rev-vdW-DF2 predicts that In substituting for Cd in Ba2Cd in I4/mmm (1 in 9) (remark: doubtful: it includes the strain energy of another functional's geometry) has a substitution energy of -0.3 eV.
DFT (LDA) gives the Bi_{In} defect in wurtzite InAs (substituted fraction x = 1/18) a computed gap between filled and empty levels of 0.000 eV.
r²SCAN+SOC predicts that a neutral Ga vacancy (5-fold site) in La2Pt4Ga3Si in C222 (30-atom cell) has a density of states within about 0.4 eV of the Fermi level of 0.486 states/eV per atom.
DFT-PBEsol predicts that a neutral H interstitial in Mg3GaSn4 in Pmmm (32-atom cell, from the pure elements) has a formation energy of 0.6 eV.
mBEEF predicts that Pd3Au2SnAs2 in Cm (remark: doubtful: it includes the strain energy of another functional's geometry) has a formation energy of -0.3 eV per atom.
HISS+SOC predicts that GaAlSe3 in Cmc2_1 has an electron effective mass of 0.38 electron masses.
r²SCAN+SOC predicts that the (110) face of VMo3 in Fm-3m (thickness t = 4.4 Å) has a density of states within about 0.2 eV of the Fermi level of 1.182 states/eV per atom.
r²SCAN+rVV10 predicts that the Mn_{Nb} defect in ordered Ta0.5Nb0.5C in P-6m2 (substituted fraction x = 1/8) has a density of states within about 0.4 eV of the Fermi level of 0.349 states/eV per atom, a spin polarisation near the Fermi level of 1.67 %, a net spin moment of the cell of 4.428 μB and a largest spin moment on one atom of 3.499 μB.
DFT-r2SCAN gives the (010) face of LiNd2O3H in Immm (thickness t = 3.6 Å) a surface energy of 1.0 J/m².
DFT-r2SCAN gives the (100) face of SrScSb in P4/nmm (thickness t = 4.5 Å) an ionization energy of 2.9 eV.
DFT-HSE06 predicts that the (110) face of Zr4Ru in I4/m (thickness t = 11.0 Å) has a computed band gap of 0.0 eV.
DFT-r2SCAN gives a neutral Li vacancy in LiBa2PtO6 in Fm-3m (40-atom cell) a mean outward shift of the defect site's first shell of neighbours of 0.037 Å and a largest shift of a host atom of 0.037 Å.
DFT-r2SCAN gives the (100) face of ordered CdS0.5Te0.5 in Pmn2_1 (thickness t = 10.9 Å) an electron affinity of 4.0 eV.
DFT-r2SCAN predicts that the (0001) face of ScPt2Zn2Ga2 in R-3m (thickness t = 13.8 Å) has a mean distance to the nearest neighbour of 2.579 Å, a distance between the film's outermost nuclei of 12.28 Å and a shortest distance between two atoms of 2.535 Å.
DFT-r2SCAN gives Co10NiPtAl4 in Imm2 a magnetic moment of 1.0 μB per atom.
r²SCAN+SOC gives HfVZrCrN4 in Pmm2 a density of states within about 0.4 eV of the Fermi level of 0.281 states/eV per atom, a largest spin moment on one atom of 2.826 μB and a largest orbital moment on one atom, in size of 0.022 μB.